Simulation summary

formula; case; method; remark; result
amorphous Si3N4 with 4.3×10¹⁴ cm⁻² NH2 and 4.3×10¹⁴ cm⁻² NH; reaction N-H* + SiMe2Cl2 → N-SiMe2Cl* + HCl (SiMe2Cl2 = dichlorodimethylsilane), 1.16 nm² slab cell, gas phase at 10 Pa; transition-state theory on HSE06-D3(BJ)//r2SCAN+rVV10; "not checked against measurements; its edge-sharing tetrahedra may be unusually reactive; one patch of a glass that a learned potential made; other bonds change too; the adsorbed by-product has given its proton to another atom; the slab has a lower form"; "Arrhenius activation energy of desorption of the gaseous product (250 °C) 0.97 eV; log10 of the rate constant of desorption of the gaseous product in s⁻¹ (250 °C) 6.6"
methylated amorphous SiO2 with 2.8 Si-CH3/nm² and 1.4 OH/nm² (model of SiOCH); reaction O-H* + Ru(EtCp)2 → O-Ru(EtCp)* + EtCpH (Ru(EtCp)2 = bis(ethylcyclopentadienyl)ruthenium), 1.45 nm² slab cell, gas phase at 10 Pa; transition-state theory on r2SCAN+rVV10; "not checked against measurements; one patch of a glass that a learned potential made; the slab may have a lower form"; "Arrhenius activation energy of desorption of the gaseous product (250 °C) 1.62 eV; log10 of the prefactor of desorption of the gaseous product in s⁻¹ (250 °C) 19.2; log10 of the rate constant of desorption of the gaseous product in s⁻¹ (250 °C) 3.7"
amorphous Al2O3 surface with an OH density of 7.2 nm⁻²; reaction O-H* + SiCl4 → O-SiCl3* + HCl, 1.11 nm² slab cell, gas phase at 10 Pa; transition-state theory on rev-vdW-DF2//r2SCAN+rVV10; "not checked against measurements; one patch of a glass that a learned potential made; other bonds change too; the slab has a lower form"; "Arrhenius activation energy of desorption of the gaseous product (250 °C) 0.35 eV; log10 of the rate constant of desorption of the gaseous product in s⁻¹ (250 °C) 11.7"
amorphous WO3, OH coverage 4.1 nm⁻² (native WOx model); reaction O-H* + HfCp2Me2 → O-Hf(C5H5)2Me* + CH4 (HfCp2Me2 = bis(cyclopentadienyl)dimethylhafnium), 1.46 nm² slab cell, gas phase at 10 Pa; transition-state theory on r2SCAN+rVV10; "not checked against measurements; one patch of a glass that a learned potential made"; "Arrhenius activation energy of desorption of the gaseous product (250 °C) 0.13 eV; log10 of the prefactor of desorption of the gaseous product in s⁻¹ (250 °C) 12.7; log10 of the rate constant of desorption of the gaseous product in s⁻¹ (250 °C) 11.5"
amorphous HfO2 surface with an OH density of 6.7 nm⁻²; reaction O-H* + HfCp2Me2 → O-Hf(C5H5)2Me* + CH4 (HfCp2Me2 = bis(cyclopentadienyl)dimethylhafnium), 1.19 nm² slab cell, gas phase at 10 Pa; transition-state theory on r2SCAN+rVV10; "not checked against measurements; one patch of a glass that a learned potential made"; "Arrhenius activation energy of desorption of the gaseous product (250 °C) 0.20 eV; log10 of the prefactor of desorption of the gaseous product in s⁻¹ (250 °C) 12.9; log10 of the rate constant of desorption of the gaseous product in s⁻¹ (250 °C) 11.0"